DFT results

We ran r2SCAN+rVV10, quasi-harmonic to first order on monoclinic Ge₃As₂P (C2/m, monoclinic) and found that its average linear thermal expansion coefficient from 300 to 1000 K calculated with r2SCAN is 6.9 ×10⁻⁶ K⁻¹, its r2SCAN thermal pressure coefficient at 300 K is 0.45 MPa/K, its r2SCAN-calculated mean Grüneisen constant at 300 K is 0.27, its direction-averaged linear expansion coefficient αL(300 K) computed with the r2SCAN functional is 6.6 ×10⁻⁶ K⁻¹, its linear thermal expansion coefficient along the a axis at 300 K (r2SCAN) is 7.7 ×10⁻⁶ K⁻¹ and its linear thermal expansion coefficient along the b axis at 300 K (r2SCAN) is 6.0 ×10⁻⁶ K⁻¹.
When tetragonal ordered Mg₀.₇₅Cd₀.₂₅Te (P-4m2, tetragonal) is calculated with r2SCAN+rVV10, quasi-harmonic to first order, the average linear thermal expansion coefficient from 300 to 1000 K calculated with r2SCAN is 5.4 ×10⁻⁶ K⁻¹, the r2SCAN thermal pressure coefficient at 300 K is 0.57 MPa/K, the r2SCAN-calculated mean Grüneisen constant at 300 K is 0.49 and the direction-averaged linear expansion coefficient αL(300 K) computed with the r2SCAN functional is 4.9 ×10⁻⁶ K⁻¹.
We ran r2SCAN+rVV10, quasi-harmonic to first order on rhombohedral Te₄O₉ (R-3, rhombohedral) and found that its average linear thermal expansion coefficient from 300 to 1000 K calculated with r2SCAN is 9.7 ×10⁻⁶ K⁻¹, its r2SCAN thermal pressure coefficient at 300 K is 1.10 MPa/K, its mode-averaged Gruneisen parameter ⟨γ⟩ at T = 300 K (vdW-corrected r2SCAN) is 0.491 and its direction-averaged linear expansion coefficient αL(300 K) computed with the r2SCAN functional is 8.8 ×10⁻⁶ K⁻¹.